Formula	Space group	Functional	Tuned short-range exact-exchange mixing parameter [%]	Spatial spread of the Wannier orbital on which the hybrid functional is tuned [Å²]
PbAl2O4	Ama2	an optimally tuned hybrid (PBE-based)	31.3	1.38
monoclinic V$_2$As$_4$O$_{15}$	P2$_1$, no. 4	an optimally tuned hybrid (PBE-based)	31.0	0.96
tetragonal LaCuOSe	P4/nmm, no. 129	an optimally tuned hybrid (PBE-based)	28.5	2.71
tetragonal Li$_2$PbGeS$_4$	I-42m, no. 121	an optimally tuned hybrid (PBE-based)	27.1	3.52
monoclinic InTaO$_3$	C2/m, no. 12	an optimally tuned hybrid (PBE-based)	45.7	2.61
Cu2P7	C2/m	an optimally tuned hybrid (PBE-based)	18.7	1.99
chalcopyrite AgInS$_2$	I-42d, no. 122	an optimally tuned hybrid (PBE-based)	27.0	2.21
hexagonal KZnCO3F	#188	an optimally tuned hybrid (PBE-based)	35.5	1.58
Sc6MoO12	R-3	an optimally tuned hybrid (PBE-based)	26.3	1.11
KCuZnTe2	I-4m2	an optimally tuned hybrid (PBE-based)	31.5	3.27
orthorhombic KCuO	Cmcm, no. 63	an optimally tuned hybrid (PBE-based)	26.7	1.09
tetragonal LiZnPS$_4$	I-4, no. 82	an optimally tuned hybrid (PBE-based)	32.8	1.88